DFT results

PET-OMat-S (machine-learned potential) gives tetragonal CuNiP in #129 a ΔH_f of -0.25 eV atom⁻¹.

r²SCAN gives trigonal CsNaSeF6 in #149 ((0001) biaxial strain, ε = +2%) an atomic volume of 20.6 Å^3/atom.

RPA@r2SCAN predicts that V4C2PS in P-6m2 has a ΔH_f of -0.78 eV atom⁻¹.

TASK gives rhombohedral LiPbNO in #160 a theoretical min. direct gap of 0.492 eV.

PET-OMAD-S (machine-learned potential) predicts that kesterite Ag2ZnSiS4 has an incompressibility of 71 GPa.

PET-OMAD-S (machine-learned potential) predicts that hexagonal CsLuO2 in #194 has an elastic stiffness constant C44 of 65.11 GPa, a Poisson's ratio (Voigt–Reuss–Hill average) of 0.269, a speed of sound (longitudinal, polycrystalline) of 4.803 km s⁻¹, a transverse elastic wave velocity in the polycrystal of 2.701 km s⁻¹ and a Debye temperature Θ_D from the average sound velocity of 346.5 K.

HSE gives hexagonal CdAg6Al in #187 (remark: doubtful: it includes the strain energy of another functional's geometry) a ΔH_f of -0.05 eV atom⁻¹.

r²SCAN gives Ga3AlAsSbP2 in Pmm2 an atomic volume of 22.9 Å^3/atom.

GGA-PBEsol predicts that CaAlSnH in P3m1 has an atomic volume of 19.8 Å^3/atom.

bond-order (force field) gives rhombohedral Cd5Se3Te2 in #160 ([0001] axis strained uniaxially by +1.5%) an atomic volume of 30.2 Å^3/atom.

SevenNet-l3i5 (machine-learned potential) predicts that orthorhombic Y3PS2 in #71 has a G_VRH of 41.12 GPa, a VRH Young's modulus of 106.7 GPa, a Poisson's ratio (Voigt–Reuss–Hill average) of 0.297, a speed of sound (longitudinal, polycrystalline) of 5.586 km s⁻¹, a transverse elastic wave velocity in the polycrystal of 3.002 km s⁻¹ and a Debye temperature Θ_D from the average sound velocity of 356.4 K.

GGA-PBEsol gives trigonal CaYAu2Ge2 in #164 a density of states N(E) averaged over approximately E_F ± 0.2 eV of 0.497 states/eV per atom, a G_VRH of 41.25 GPa, a VRH Young's modulus of 104.7 GPa, an elastic stiffness constant C11 of 176.1 GPa, an elastic stiffness constant C12 of 67.08 GPa and an elastic stiffness constant C13 of 50.46 GPa.

r2SCAN+D3(BJ)-ATM predicts that SrCaIn4O8 in F-43m has a ΔH_f of -2.25 eV atom⁻¹.

mBJ gives Ba3B2Ti3O12 in P-62m (+1.6% biaxial strain in the (0001) plane) a theoretical E_g of 3.10 eV.

GGA-PBEsol gives CsKScBiS4 in P2/m (remark: without LO-TO splitting) a maximum zone-center phonon frequency (no LO-TO splitting) of 276 cm⁻¹.

HSE06@PBE predicts that rhombohedral MgZnGe2O6 in #146 has a theoretical E_g of 4.87 eV.